| Crystal | System | Theory | Remark | Result |
|---|---|---|---|---|
| SiH₂F₂* → SiH₂F* + F* on Rh(111) | - | RPBE//rev-vdW-DF2 | it probably has a faster way to split; only an estimate, as no saddle converged; a reactant or product has no intact minimum | transition-state energy relative to the gas-phase reactant 0.27 eV |
| BH₃* → BH₂* + H* on Ru(0001) precovered with 5.9 Cl/nm² | lateral cell area: 1.02 nm² | rev-vdW-DF2 | this method missed its lab check on clean surfaces' barriers; any barrier to entering the layer is left out | transition-state energy relative to the gas-phase reactant -2.00 eV |
| MoOCl₄* → MoCl₄* + O* on Mo(110) precovered with 10.7 Si/nm² | lateral cell area: 1.12 nm² | optB88-vdW//rev-vdW-DF2 | the same calculation in rev-vdW-DF2 missed its lab check on clean surfaces' barriers | transition-state energy relative to the gas-phase reactant -2.16 eV; transition-state energy relative to that on the clean surface, both referenced to the gas phase 3.71 eV |
| O₂_ads → 2 O_ads on Ir(111) (CH₂CHCH₂ precoverage = 2.9 nm⁻²) | lateral cell area: 1.03 nm² | optB88-vdW//rev-vdW-DF2 | the same calculation in rev-vdW-DF2 missed its lab check on clean surfaces' barriers; any barrier to entering the layer is left out | transition-state energy relative to the gas-phase reactant -1.80 eV |
| the reaction TiCpCl3* → Ti(cyclo[CCHCHCHCH])Cl3* + H* on Si-terminated C54-TiSi2(111) precovered with 7.3 CH3 per nm² | 1.36 nm² cell | rev-vdW-DF2 | this method missed its lab check on clean surfaces' barriers; the surface itself rearranges; counts from the reactant's rearranged layer; the top may be too high, as its layer is in a higher form than the reactant's; may include a further rebuilding of the surface | transition-state energy relative to the gas-phase reactant 1.63 eV; transition-state energy relative to that on the clean surface, both referenced to the gas phase 1.27 eV |
| *SiF₂ → *SiF + *F on the Si/Ti-terminated Ti₅Si₃(0001) facet | - | RPBE//rev-vdW-DF2 | its magnetic state may differ from rev-vdW-DF2's; the program warned about an electronic state; the barrier may be too low, as DFT didn't follow the whole path | transition-state energy relative to the gas-phase reactant -1.54 eV |
| the reaction Si3H8* → SiH3SiH2* + SiH3* on Si-terminated tetragonal MoSi2(112) precovered with 16.9 Si per nm² | 1.24 nm² cell | optB88-vdW//rev-vdW-DF2 | the same calculation in rev-vdW-DF2 missed its lab check on clean surfaces' barriers; the layer has a lower arrangement that the search missed; the surface itself rearranges; counts from the reactant's rearranged layer | transition-state energy relative to the gas-phase reactant 0.12 eV; transition-state energy relative to that on the clean surface, both referenced to the gas phase 0.13 eV |
| ScCl₃(ad) → ScCl₂(ad) + Cl(ad) on Al/Sc-terminated Al₃Sc(111) precovered with 16.4 × 10¹⁴ Al atoms/cm² | lateral cell area: 1.16 nm² | optB88-vdW//rev-vdW-DF2 | the same calculation in rev-vdW-DF2 missed its lab check on clean surfaces' barriers; the barrier may be too high, as the path starts above the reactants' lowest state; the surface itself rearranges; the layer rearranges into a lower form than its reference | transition-state energy relative to the gas-phase reactant -1.81 eV; transition-state energy relative to that on the clean surface, both referenced to the gas phase 0.53 eV |
| reaction Cu(acac)2* → Cu(CH3C(O)CHC(CH2)O)(acac)* + H* on Al-terminated θ-CuAl2(001) precovered with 5.5 C2H5 per nm² | 1.83 nm² cell, acac: acetylacetonate | rev-vdW-DF2 | this method missed its lab check on clean surfaces' barriers; the surface itself rearranges; the layer rearranges into a higher form than its reference, and a lower one may exist | transition-state energy relative to the gas-phase reactant 0.32 eV |